Computed values

Within RPBE, Pt3Sn/Ru(0001), 170 °C, 200 Pa is found to have a min. ΔEex with the 2nd layer of 1.20 eV and a barrier for the reaction of OH with atomic hydrogen of 0.41 eV.
Within RPBE, the Pt(111) facet is found to have a min. ΔEex with the 2nd layer of 0.00 eV and a deviation of OH above the scaling line of 0.24 eV.
Cu3Au on Cu(111) at a strain of −1%, a temperature of 150 °C and a pressure of 100 Pa was studied in our DFT code (PBE), where its min. ΔEex with the 2nd layer equals 0.69 eV, its activation energy for O + H equals 0.83 eV and its common logarithm of the cleaning duration in seconds equals 2.73.
Within our DFT code (PBE), Ir3Au on Os(0001) at a strain of −1.5%, a temperature of 150 °C and a pressure of 10000 Pa is found to have a min. ΔEex with the 2nd layer of 0.43 eV, an activation energy for O + H of 1.27 eV and a common logarithm of the cleaning duration in seconds of 1.59.
the (0001) surface of osmium strained by −2% and held at 230 °C under a pressure of 10000 Pa was studied in VASP (RPBE), where its min. ΔEex with the 2nd layer equals 0.00 eV, its activation energy for O + H equals 1.43 eV, its barrier for the reaction of OH with atomic hydrogen equals 0.90 eV and its common logarithm of the cleaning duration in seconds equals 1.73.
Within VASP (RPBE), Pt3Au/Ir/Pd(111) is found to have a min. ΔEex with the 2nd layer of 0.48 eV, a η(ORR) of 0.639 V, a hydrogen overvoltage of 0.13 V and a dissolution potential U_diss of 1.38 V.
Within VASP (RPBE), Cu3Re/Os(0001) at −1.5% strain, 25 °C, 10000 Pa is found to have a min. ΔEex with the 2nd layer of -0.38 eV, an activation energy for O + H of 1.40 eV, a barrier for the reaction of OH with atomic hydrogen of 1.32 eV and a common logarithm of the cleaning duration in seconds of 9.72.
the Pd3Au/Pt/Au(111) surface (T = 250 °C) was studied in VASP (RPBE), where its min. ΔEex with the 2nd layer equals 0.05 eV, its E_ads,CO equals -1.74 eV, its metal–adsorbate stretching frequency of CO adsorbed atop equals 453 1/cm and its ν(C–O) of atop CO equals 2060 1/cm.
Ir3Sn/Ir(111), 100 °C was studied in VASP (RPBE), where its min. ΔEex with the 2nd layer equals 1.05 eV, its E_ads,CO equals -1.34 eV, its ν(C–O) of atop CO equals 2044 1/cm and its θ_CO equals 0.27 ML.
Within VASP (RPBE), the Pt3Ag/Ru(0001) slab strained by −1.5% and held at 120 °C is found to have a min. ΔEex with the 2nd layer of 1.10 eV, a metal–adsorbate stretching frequency of CO adsorbed atop of 469 1/cm and a ν(C–O) of atop CO of 2050 1/cm.
Within our DFT code (PBE), Pt/Pd/Ru(0001) at +2% strain is found to have a min. ΔEex with the 2nd layer of -0.10 eV, a deviation of OH above the scaling line of 0.44 eV, a η(ORR) of 0.450 V and a hydrogen overvoltage of 0.30 V.
Pt/Ru(0001) at 25 °C and 100 Pa was studied in RPBE, where its min. ΔEex with the 2nd layer equals 0.93 eV and its barrier for the reaction of OH with atomic hydrogen equals 0.31 eV.
Within RPBE, Pd(111) at 0 °C is found to have a min. ΔEex with the 2nd layer of 0.00 eV and an E_ads,CO of -1.64 eV.
Within RPBE, Cu/Ru(0001) at −1% strain, 200 °C, 100 Pa is found to have a min. ΔEex with the 2nd layer of 1.44 eV and an activation energy for O + H of 1.19 eV.
Within our DFT code (PBE), Ag3Pd on Ag(111) at a strain of −2%, a temperature of 25 °C and a pressure of 100 Pa is found to have a min. ΔEex with the 2nd layer of -0.32 eV, an activation energy for O + H of 0.79 eV and a barrier for the reaction of OH with atomic hydrogen of 0.62 eV.
Cu3Ga/Ru(0001) at −1% strain, 300 °C, 10000 Pa was studied in RPBE, where its min. ΔEex with the 2nd layer equals 1.40 eV and its activation energy for O + H equals 1.17 eV.
Within our DFT code (PBE), Ag(111) at 25 °C and 1 Pa is found to have a min. ΔEex with the 2nd layer of 0.00 eV, an activation energy for O + H of 0.83 eV and a barrier for the reaction of OH with atomic hydrogen of 0.84 eV.
Ag3Pd/Pd(111), 180 °C, 10000 Pa was studied in our DFT code (PBE), where its min. ΔEex with the 2nd layer equals 0.13 eV, its activation energy for O + H equals 0.75 eV, its barrier for the reaction of OH with atomic hydrogen equals 0.75 eV and its common logarithm of the cleaning duration in seconds equals -3.39.
the Os3Pt layer on the (0001) face of ruthenium held at 300 °C and 100 Pa was studied in our DFT code (PBE), where its min. ΔEex with the 2nd layer equals -0.30 eV, its activation energy for O + H equals 1.62 eV, its barrier for the reaction of OH with atomic hydrogen equals 0.77 eV and its common logarithm of the cleaning duration in seconds equals 2.14.
the Cu3Pd layer on the (111) face of copper held at 120 °C and 100 Pa was studied in RPBE, where its min. ΔEex with the 2nd layer equals 0.12 eV, its activation energy for O + H equals 0.85 eV and its barrier for the reaction of OH with atomic hydrogen equals 0.82 eV.
the Ag3Au layer on the (111) face of silver held at 400 °C and 10000 Pa was studied in our DFT code (PBE), where its min. ΔEex with the 2nd layer equals 0.10 eV, its activation energy for O + H equals 0.64 eV, its barrier for the reaction of OH with atomic hydrogen equals 0.62 eV and its common logarithm of the cleaning duration in seconds equals -0.09.
the Ru(0001)-supported Rh layer under an external strain of −2% was studied in our DFT code (PBE), where its min. ΔEex with the 2nd layer equals 0.32 eV, its deviation of OH above the scaling line equals 0.01 eV, its η(ORR) equals 1.23 V and its hydrogen overvoltage equals 0.21 V.
Within RPBE, the Os-terminated Os/Re bilayer supported on Ru(0001) under 100 Pa at 400 °C is found to have a min. ΔEex with the 2nd layer of 0.22 eV and a barrier for the reaction of OH with atomic hydrogen of 0.80 eV.
Within RPBE, the +1.5%-strained Pd/Pt(111) surface at 100 Pa and 140 °C is found to have a min. ΔEex with the 2nd layer of -0.03 eV and an activation energy for O + H of 1.18 eV.